First-principles data

* hexagonal Al1 Cr4 N3 (space group P6$_{3}$/mmc, #194): MACE-MPA-0 (machine-learned potential) mean atomic volume 10 Å³ per atom
* ilmenite-type ZnGeO$_{3}$ (space group R$\bar{3}$, #148): r2SCAN mean atomic volume 10 Å³ per atom
* orthorhombic N (space group C222$_{1}$, #20), external pressure of 1.5 GPa: HSE06+D3 lattice parameter a 3.816 Å, unit-cell parameter b 5.830 Å, lattice constant c 6.248 Å, ρ 1.339 g cm⁻³, average nearest-neighbor distance ⟨d$_{NN}$⟩ 1.101 Å, shortest N nearest-neighbour distance 1.101 Å; vs lab value: N2 (solid, Pa-3) at ambient pressure: density 1.026 g/cm³ (solid, low temperature)
* Hg3SnPb2As3Sb3 (space group Cm): r2SCAN electronic density of states near the Fermi level (within about 0.4 eV) 0.157 states/eV per atom, polycrystalline shear modulus in the Voigt-Reuss-Hill approximation 14.37 GPa, VRH Young's modulus 38.56 GPa, isotropic Poisson ratio (VRH) 0.342, polycrystalline P-wave velocity 2.862 km s⁻¹, shear sound speed (polycrystalline) 1.403 km s⁻¹
* Gd2AgZn (space group P4/mmm), +2% biaxial strain in the (001) plane, other dimensions held: optB88-vdW+U+SOC electronic density of states near the Fermi level (within about 0.2 eV) 0.736 states/eV per atom, maximum atom-resolved spin moment 6.980 μ_B, largest orbital moment magnitude on any atom 0.005 μ_B
* monoclinic Bi1 O5 Tl2 (space group C2/c, #15), uniaxially strained by -2.25% along [100]: r2SCAN electronic density of states near the Fermi level (within about 0.4 eV) 0.192 states/eV per atom, strain energy 1.132 meV/atom, σ$_{uniaxial}$ (tensile > 0) -0.905 GPa
* scheelite LuNbO4 (space group I41/a), +2.4% biaxial strain in the (001) plane: HSE06 (remark: doubtful: two programs disagree under PBEsol) strain energy 14.08 meV/atom
* triclinic Al1 Cu2 In1 S2 Se2 (space group P1, #1), external pressure of 3 GPa: r2SCAN hole effective mass m$_{h}$* harmonically averaged over directions 0.503 m₀
* trigonal Cd1 Cl6 Sn1 (space group P312, #149): mTASK m$_{e}$* 0.42 m₀
* Cu6SnMoS8 (space group F-43m), at 8 GPa: GLLB-SC m$_{e}$* 2.45 m₀
* triclinic C$_{4}$H$_{20}$B$_{4}$Cl$_{2}$P$_{2}$O$_{6}$ (space group P$\bar{1}$, #2): SCAN (remark: doubtful: it includes the strain energy of another functional's geometry) formation energy per atom -0.8 eV/atom
* tetragonal Pt2 Sn1 Sr5 (space group I4/mcm, #140): PBEsol bulk modulus B 35 GPa
* orthorhombic Cu4 Fr3 Rb1 (space group Pmmm, #47): PBEsol (remark: without LO-TO splitting) highest-frequency Γ mode without LO–TO splitting 79 1/cm
* orthorhombic Ag1 Bi1 Ni3 Pd3 (space group Amm2, #38), alternating spin-up and spin-down (001) planes: PBEsol magnetization M 0.1 μB per atom
* trigonal Cr1 Mo1 N4 V2 (space group P$\bar{3}$m1, #164), P$\bar{3}$m1-ordered, unlike-pair fraction 9%: PBEsol electronic density of states near the Fermi level (within about 0.4 eV) 0.459 states/eV per atom, energy measured from that of the P3m1 ordering with an unlike-pair fraction of 9% -0.981 meV/atom
* monoclinic Mo2 O8 Zr1 (space group C2/m, #12): RS-DDH theoretical direct band gap 4.970 eV